Computed values

1. orthorhombic nickel trialuminide (NiAl₃) (Pnma), Fe_Al (3-fold site), 1/24 substitution: PET-OMat-S (machine-learned potential) energy of substitution 0.35 eV
2. trigonal Y₃IrAg₂ (P3̄m1): PBEsol mean atomic volume 21.5 Å³ per atom
3. trigonal Sr₂RhGa₆ (P3̄m1): TM density of states N(E) averaged over approximately EF ± 0.2 eV 0.454 states/eV per atom
4. orthorhombic Sr₂CdO₃ (Immm): HSE06 lattice parameter a 3.529 angstrom, b 5.053 angstrom, unit cell dimension c 10.51 angstrom, density 5.946 g/cm3, nearest-neighbor distance averaged over all atoms 2.440 angstrom, closest atom–atom distance 2.412 angstrom